DFT results

* reaction SiHI2* → SiI2* + H* on Si-terminated ZrSi2(021) (axes c < a < b): harmonic transition-state theory on optB88-vdW//rev-vdW-DF2 (remark: the same calculation in rev-vdW-DF2 missed its lab check on barriers) log10 of the forward rate constant in s⁻¹ (200 °C) 8.1, log10 of the forward rate constant in s⁻¹ (300 °C) 8.9, log10 of the forward rate constant in s⁻¹ (400 °C) 9.5, log10 of the backward rate constant in s⁻¹ (300 °C, per site at unit coverages) 5.3
* the gas-phase dissociative ionization e⁻ + NHSiMe3 → (CH3)3SiN + H⁺ + 2 e⁻, parent molecule: trimethylsilylaminyl radical: PBE0-D3(BJ)//ωB97X-D3(BJ) (remark: not checked against measurements) thermochemical threshold energy at 0 K 17.64 eV
* OH-terminated α-cristobalite SiO2(101) bearing 4.9 single Si–OH groups per square nanometer, O atom (in a molecule with no bond to the surface; bonded to C; accepting 2 H bonds from O) of intact adsorbed MeCHO, 0.61 nm⁻² coverage: PBEsol ΔSCF on r²SCAN+rVV10 geometries (remark: not checked against measurements; at best metastable, as a reacted form is lower; less sure, as electrons probably drifted into a level that the hole pulls down) core-level O 1s binding-energy shift (relative to O bonded to C in gaseous MeCHO) 0.39 eV
* β-Si3N4 in P63/m, interstitial C, charge +2, Cs symmetry: RPBE at r²SCAN's lattice (remark: the structure may be metastable in r2SCAN) mean distance from C to 2 N neighbours (for the defect's C) 1.405 Å
* non-crystalline Al2O3 with 7.2 surface OH groups per square nanometer, reaction O-H* + MoO2Cl2 → O-MoO2Cl* + HCl at a full inhibitor layer of hexanethiol (bound by HexSH + OH* → C6H13S* + H2O; 4.5 per nm²), 1.11 nm² periodic slab model: r²SCAN+rVV10 (remark: not checked against measurements; one patch of a glass that a learned potential made; the slab has a lower form) transition-state energy (relative to the separated reactants) 1.01 eV, activation barrier (from the adsorbed state) 1.54 eV, reaction energy (from the separated reactants to the adsorbed products) 0.52 eV, reaction energy (from the separated reactants to the separated products) 0.38 eV
* reaction Ru(cyclo[C(CHCH3)CHCHCHCH])(EtCp)* → Ru(EtCp)* + cyclo[C(CHCH3)CHCHCHCH]* on Ru(10-11): optB88-vdW//rev-vdW-DF2 (remark: this method puts whole depositions too far uphill) reaction energy (each species adsorbed separately) -0.73 eV
* clean (110) surface of tungsten, MoCl5 adsorbed on a full inhibitor layer of butylamine (bound by BuNH2 → C4H10N* + ½ H2; 6.1 per nm²), less one molecule per cell,, 1.48 nm² periodic slab model: transition-state theory on r²SCAN+rVV10 (remark: not checked against measurements; it binds more strongly between the inhibitors; the adsorbed precursor is ionized, so this holds only at about one per cell; with estimated vibrations) Arrhenius activation energy of molecular desorption (400 °C) 1.71 eV, log10 of the prefactor of molecular desorption in s⁻¹ (400 °C) 16.8, log10 of the rate constant of molecular desorption in s⁻¹ (250 °C) 0.3, log10 of the rate constant of molecular desorption in s⁻¹ (400 °C) 4.0, log10 of the rate constant of molecular desorption in s⁻¹ (550 °C) 6.3
* Si2ON2 in Cmc21, Nb on Si's site: DD-RSH-CAM (remark: less sure for a partly filled d or f shell; the host's gap may be too wide; this method missed its lab check) transition level above valence band (+1/0) 3.98 eV, transition level below conduction band (+1/0) 4.13 eV, transition level above valence band (0/-1) 5.58 eV, transition level below conduction band (0/-1) 2.53 eV, transition level above valence band (-1/-2) 7.15 eV, transition level below conduction band (-1/-2) 0.95 eV